Computed values

[r²SCAN] O33 Ru10 Sr11 (P-1, triclinic): bulk modulus B0 = 161 GPa
[r²SCAN] Ga7 Ge1 Sr2 (P-4m2, tetragonal): bulk modulus B0 = 58 GPa
[r²SCAN] MgNb4Ir5 (P4/mmm): bulk modulus B0 = 231 GPa
[r2SCAN+U] Fe1 Na1 Nd1 O6 W1 (P2_1, monoclinic): bulk modulus B0 = 133 GPa